Simulation summary

We ran HSE06 + Boltzmann transport with a constant mean free path on AlB4Lu in Pbam (r2SCAN structure, axes c < a < b) (remark: the same calculation in r2SCAN missed its lab check; the mean Hall coefficient's sign depends on the scattering that is assumed; so anisotropic that a polycrystal's value can lie far from the mean) and found that its ordinary RH at 295 K (H ∥ a, low-field limit, negative if electron-like) is 5.85 ×10⁻¹⁰ m³/C, its initial slope dρ_H/dB of the ordinary Hall resistivity for B ∥ b at 295 K (negative if electron-like) is -0.867 ×10⁻¹⁰ m³/C, its normal Hall coefficient at 295 K in a weak magnetic field parallel to c (negative for n-type conduction) is -5.43 ×10⁻¹⁰ m³/C and its direction-averaged ordinary low-field Hall coefficient RH at 295 K (negative for electrons) is -0.151 ×10⁻¹⁰ m³/C.
When BaAl2Ge2 in I4/mmm (r2SCAN structure) is calculated with PBEsol + Boltzmann transport with a constant mean free path (remark: not checked against measurements), the three-axis-averaged transverse orbital Δρ/ρ(0) at Bℓ = 100 T nm (ℓ the mean free path) is 3.1 %, the three-axis-averaged transverse orbital Δρ/ρ(0) at Bℓ = 1000 T nm (ℓ the mean free path) is 88 %, the three-axis-averaged longitudinal orbital magnetoresistance at Bλ = 100 T·nm is 0.74 % and the three-axis-averaged longitudinal orbital magnetoresistance at Bλ = 1000 T·nm is 10 %.
We ran scalar-relativistic LDA on an isolated neutral Kr–Zr atom pair (lowest electronic state found, relative to the separate atoms) (remark: not checked against measurements) and found that its interatomic potential at 1.3 Å is 59.33 eV, its interatomic potential at 1.4 Å is 40.24 eV, its interatomic potential at 1.5 Å is 27.37 eV, its interatomic potential at 1.6 Å is 18.59 eV, its interatomic potential at 1.8 Å is 8.403 eV and its interatomic potential at 2 Å is 3.507 eV.
We ran harmonic transition-state theory on rev-vdW-DF2 on the reaction SiH4* + Cl* → SiH3* + HCl* on Si-terminated C54-TiSi2(111) precovered with 7.3 Cl per nm² (1.36 nm² cell) (remark: this method missed its lab check on clean surfaces' barriers; the surface itself rearranges; the layer rearranges into a lower form than its reference; an adsorbed state may be short-lived; the layer has a lower arrangement that the search missed; the layer rearranges into a higher form than its reference, and a lower one may exist; may include a further rebuilding of the surface; a lower path may have been missed) and found that its log10 of the forward rate constant in s⁻¹ at 200 °C, per site at unit coverages is -4.6, its log10 of the forward rate constant in s⁻¹ at 300 °C, per site at unit coverages is -2.0, its log10 of the forward rate constant in s⁻¹ at 400 °C, per site at unit coverages is -0.1 and its log10 of the reverse reaction rate per site in s⁻¹ at unit coverages and 300 °C is 2.9.
When the reaction Ni(tmeda)Cl* + Al(CH3)3Cl* → Ni(tmeda)(CH3)Cl* + Al(CH3)2Cl* on Al/Ni-terminated NiAl(110) (tmeda: tetramethylethylenediamine) is calculated with rev-vdW-DF2 (remark: this method puts whole depositions too far uphill; a bond is so stretched that an adsorbate may be little more than its pieces), the reaction energy relative to isolated adsorbed species, without coadsorbate interactions is 0.18 eV.
We ran rev-vdW-DF2 on a single Ru dopant replacing a host atom 4.4 Å under the Ir(111) surface and found that its vertical position of Ru above the clean surface's outermost atoms is -4.40 Å, its Ru off-centering distance is 0.00 Å, its closest ruthenium–iridium contact distance is 2.71 Å, its Bader effective charge of Ru is 0.32 e and its largest atomic displacement in the host lattice is 0.02 Å.
When the band of the symmetric Hf-Cl stretch of Cl bonded to Hf (one mode per cell) at the reacting site after the step O-H* + HfCl4 → O-HfCl3* + HCl on dried a-SiO2 surface (strained, exposed Si, 1.4 free OH nm⁻²) (1.5 nm² cell) is calculated with r²SCAN+rVV10 (remark: one small patch, and a learned potential made the glass; the product may have lower forms), the mean bond length ⟨r⟩ of the stretching bonds is 2.321 Å and the Cartesian IFC between the bonded atoms in the bond direction is 15.3 eV/Å².
We ran RPBE//rev-vdW-DF2 on B4W in P63/mmc (remark: not checked against measurements) and found that its ΔHf(298 K), harmonic approximation is -0.241 eV/atom.